Computed values

| compound | case | theory | remark | Ns↑ − Ns↓ in the atom's PAW sphere [electrons] | p-electron spin moment of the atom within its PAW sphere [electrons] | d-orbital spin population in the atom's PAW sphere [electrons] |
|---|---|---|---|---|---|---|
| InGaZnO₄ (amorphous) | In atom (neighbours O at 2.05, 2.07, 2.13, 2.15 and 2.20 Å; nearest metal Zn at 3.03 Å; 4.75 Å from the defect) at an O vacancy (charge +1; the missing O was bonded to 2 In and 2 Zn; nearest metals In at 2.1 Å, Zn at 2.4 Å, In at 2.4 Å, Zn at 2.8 Å and Zn at 3.8 Å) | LAK on r2SCAN geometries | a learned potential made the glass; it may ionize in a larger cell; this form is never the stable one in HSE06 | 0.006 | 0.001 | 0.000 |